With a collision-limit estimate on r²SCAN-D4//PBE0-D3(BJ), we obtain for the gas-phase reaction IrCp(CO)(thf) → IrCp(thf) + CO (thf: tetrahydrofuran) (remark: not checked against measurements) a log10 k_∞ (s⁻¹), upper bound, 200 °C of -14.1, a log10 k_∞ (s⁻¹), upper bound, 300 °C of -8.4 and a log10 k_∞ (s⁻¹), upper bound, 400 °C of -4.3.
With r²SCAN + harmonic transition-state theory, we obtain for F diffusing interstitially in CoAl in Pm-3m (under 1 bar of F2, as if the solution stayed dilute and no compound formed) (remark: not checked against measurements; run without spin, though r2SCAN would give the crystal moments) a log₁₀ of the permeability Φ (atoms m⁻¹ s⁻¹) at 100 °C of -4.5, a log₁₀ of the permeability Φ (atoms m⁻¹ s⁻¹) at 400 °C of 5.7 and a log₁₀ of the permeability Φ (atoms m⁻¹ s⁻¹) at 800 °C of 10.5.
With PBE0-D3(BJ), we obtain for the gas-phase reaction Ti(OtBu)4 + H2O → Ti(OH)(OtBu)3 + tBuOH (remark: not checked against measurements) a heat of reaction at 298 K (ΔH, negative if exothermic) of 19.4 kJ/mol and a ΔS of reaction at T = 298 K and p = 1 bar of 40 J/(mol K).
With PBEsol ΔSCF on r²SCAN geometries, we obtain for the O–Al complex (O_i–Al_Ga) in β-Ga2O3 in C2/m (charge -2, on the Ga site with 6 O at 1.94 to 2.08 Å, atom: Ga with 5 O at 1.85 to 2.06 Å, 2.1 Å from the defect) (remark: such values missed their lab check, which had only other elements) a gallium 2p core-electron binding energy minus its value at the same site in the defect-free lattice of -1.02 eV and a ΔE_B(Ga 2p) relative to the perfect-crystal Ga site average of -0.95 eV.